First-principles data

CeN (Fm-3m) was studied in r2SCAN, where its imaginary part of the interband dielectric function at 3 eV equals 6.3 and its imaginary part of the interband dielectric function at 5 eV equals 5.3.
Co3Ti2Zr (P4/mmm, no. 123) was studied in r2SCAN, where its imaginary part of the interband dielectric function at 0.5 eV equals 62, its imaginary part of the interband dielectric function at 0.75 eV equals 32, its imaginary part of the interband dielectric function at 1 eV equals 18, its imaginary part of the interband dielectric function at 1.25 eV equals 13, its imaginary part of the interband dielectric function at 1.5 eV equals 15 and its imaginary part of the interband dielectric function at 2 eV equals 20.
Within r2SCAN, Ru2Ta2La (I4/mmm, no. 139) is found to have an imaginary part of the interband dielectric function at 0.5 eV of 55, an imaginary part of the interband dielectric function at 0.75 eV of 31, an imaginary part of the interband dielectric function at 1 eV of 28, an imaginary part of the interband dielectric function at 1.25 eV of 23, an imaginary part of the interband dielectric function at 1.5 eV of 24 and an imaginary part of the interband dielectric function at 2 eV of 21.
Ir2NiGe (Fmmm) was studied in r2SCAN, where its imaginary part of the interband dielectric function at 3 eV equals 25 and its imaginary part of the interband dielectric function at 5 eV equals 8.8.
Within r2SCAN, ScPd3Al2 (P4/mmm) is found to have an imaginary part of the interband dielectric function at 3 eV of 7.6 and an imaginary part of the interband dielectric function at 5 eV of 8.2.
Sn3Rh6SrSb (P-6m2, no. 187) was studied in r2SCAN, where its imaginary part of the interband dielectric function at 0.5 eV equals 49, its imaginary part of the interband dielectric function at 0.75 eV equals 40, its imaginary part of the interband dielectric function at 1 eV equals 28, its imaginary part of the interband dielectric function at 1.25 eV equals 30, its imaginary part of the interband dielectric function at 1.5 eV equals 26 and its imaginary part of the interband dielectric function at 2 eV equals 18.
Within r2SCAN, PdGeSb (P21/c) is found to have an imaginary part of the interband dielectric function at 3 eV of 24 and an imaginary part of the interband dielectric function at 5 eV of 7.8.
Zn2Pd8Ta (C2/m, no. 12) was studied in r2SCAN, where its imaginary part of the interband dielectric function at 3 eV equals 16 and its imaginary part of the interband dielectric function at 5 eV equals 5.7.